We ran r²SCAN with HSE06 band edges on CdPdF6 [R-3] (remark: only lower bounds) and found that its Fermi-level limit for hole doping measured upward from the top of the valence band is -0.17 eV and its E_C − E_F at the n-type dopability limit is -0.01 eV.